First-principles data

According to HSE06+D3(BJ), BaBi2O4 (C2/m) (at 4.5 GPa) has a volume of 16.6 Å³/atom. According to r²SCAN, In2Ga5N4As3 (Cm) has a formation energy of -0.21 eV/atom. At the r²SCAN level, trigonal Ge5Si (#156) (uniaxial strain ε = +0.8% along [0001]) shows a mean transverse strain of -0.108 %. At the r²SCAN level, ScGa6AlN8 (P-42m) (remark: doubtful) shows a hole mass (harmonic mean over directions) of 0.664 m_e. At the PBEsol level, ZrFe4Au (F-43m) (-0.5% biaxial strain in the (001) plane) shows a lowest optical phonon at the zone centre (negative if imaginary) of 125.0 cm⁻¹. According to PBEsol, Y2CuAl3 (P3m1) has a lowest optical phonon at the zone centre (negative if imaginary) of 89.34 cm⁻¹, a resistivity from phonons at 300 K (in the basal plane) of 30.54 μΩ cm, a resistivity from phonons at 300 K (along c) of 112.1 μΩ cm, an electron-phonon coupling constant λ of 0.305 and an electrons' mean free path at 300 K of 7.400 nm. At the PBEsol level, tetragonal VRh2Ga (#123) shows a formation energy of -0.56 eV/atom. According to SCAN, trigonal ordered Cd0.5Zn0.5S0.25Te0.75 (#156) has a theoretical band gap of 0.37 eV. At the PBEsol level, rhombohedral ordered In0.2Ga0.4Al0.4N (#160) (remark: doubtful) shows a mean electronic relative permittivity of 5.929, a mean lattice thermal conductivity at 300 K of 74.09 W/(m K), a lattice thermal conductivity across the c axis at 300 K of 95.58 W/(m K), a lattice thermal conductivity along the c axis at 300 K of 31.10 W/(m K), a mean lattice thermal conductivity at 300 K with a single isotope of each element of 79.12 W/(m K) and a long-wavelength refractive index (mean over directions) of 2.435. According to PBEsol, SrMgCd2Zn2 (P-3m1) (remark: without LO-TO splitting) has a highest zone-center phonon frequency of 196 cm-1. According to r²SCAN, tetragonal Ti2GaSb3 (#115) has a density of 7.242 g/cm³, a mean distance to the nearest neighbour of 2.825 Å, a lattice constant a of 3.818 Å, a lattice constant c of 8.347 Å and a mean distance from the Ga site to its 8 nearest neighbours of 2.790 Å. According to LDA, monoclinic Ba3LaO4 (#12) has a density of states within about 0.2 eV of the Fermi level of 0.227 states/eV per atom.